A neutral vacancy on the Pd sublattice (next to 5 Pd, 8 Sc and 1 Zn) in tetragonal Sc₄Pd₃Zn [P4/mmm] (calculated in a cell of 32 atoms) was studied in GGA-PBEsol, where its density of states N(E) averaged over approximately E_F ± 0.4 eV equals 0.794 states/eV per atom.
Ta on the Ti site in tetragonal Ti₂Ni₂AlBi [I4̄2d] (substituted fraction x = 1/8) was studied in r²SCAN, where its a equals 5.879 Å, its cell length c equals 11.76 Å, its avg. dopant–NN distance (10 neighbors) equals 2.785 Å and its volumetric strain based on volume per atom equals 0.352 %.
Within HSE, monoclinic Ca₆SeTe₅ [C2/m] is found to have a volume of 31.5 Å3/atom.
Within r²SCAN, Zr on the Ti site in B19 TiPd [Pmma] (substituted fraction x = 1/16) is found to have an a of 4.580 Å, a unit-cell parameter b of 2.787 Å, a cell length c of 4.895 Å, an avg. dopant–NN distance (12 neighbors) of 2.875 Å and a volumetric strain based on volume per atom of 1.214 %.